Simulation summary

Q: What does r2SCAN+rVV10, averaged at 300 K give for Cu2TeBr6 (R-3)?
A: The avg. m_h* is 4.08 mₑ.

Task: estimate the r2SCAN, averaged at 300 K result for rhombohedral K2Sn2O3 (R-3m).
Answer: avg. m_h* 0.25 mₑ

Q: What does a calculation of effective masses (r2SCAN on HSE06+D3's structure, without spin-orbit coupling) give for In₂ZrS₄Cl₂ (P3̄m1, trigonal)?
A: The avg. m_h* is 1.57 mₑ, the electron density-of-states effective mass is 3.21 mₑ, the m*_e along the lightest axis is 0.58 mₑ, the interband spacing to the next-higher band at the electron band edge is 1.20 eV, the hole DOS mass is 6.05 mₑ and the lowest hole effective mass in any crystal direction is 1.45 mₑ.

Q: What does a calculation of effective masses (r2SCAN on HSE06's structure, without spin-orbit coupling) give for SrTiN2 (P4/nmm)?
A: The avg. m_h* is 0.60 mₑ, the electron density-of-states effective mass is 1.08 mₑ, the m*_e along the lightest axis is 0.22 mₑ, the interband spacing to the next-higher band at the electron band edge is 1.63 eV, the valence-band density-of-states effective mass in r2SCAN is 1.69 mₑ and the lowest hole effective mass in any crystal direction is 0.42 mₑ.

Task: estimate the a calculation of effective masses (r2SCAN on HSE06's structure, without spin-orbit coupling) result for Rb₂PtS (Cmcm, orthorhombic).
Answer: avg. m_h* 1.57 mₑ, electron density-of-states effective mass 1.42 mₑ, m*_e along the lightest axis 0.58 mₑ, heaviest principal electron mass 1.34 mₑ, interband spacing to the next-higher band at the electron band edge 0.73 eV and hole DOS mass 1.98 mₑ

Q: What does r2SCAN, averaged at 300 K give for Ag2HgAl2Se5 (C2)?
A: The avg. m_h* is 1.46 mₑ.

Q: What does a calculation of effective masses (r2SCAN on HSE06's structure, without spin-orbit coupling) give for 2H-zinc selenide?
A: The avg. m_h* is 1.00 mₑ, the electron density-of-states effective mass is 0.13 mₑ, the m*_e along the lightest axis is 0.12 mₑ, the heaviest principal electron mass is 0.14 mₑ, the interband spacing to the next-higher band at the electron band edge is 0.96 eV and the hole DOS mass is 1.57 mₑ.
When ZnSe (F-43m) is measured, the electron mass is 0.142 m_e (from low-temperature measurements). When ZnSe (zincblende, F-43m) is measured, the hole mass is 0.6 m_e.

Task: estimate the r2SCAN, averaged at 300 K result for KNa₂Sb (Fm3̄m, cubic).
Answer: avg. m_h* 0.928 mₑ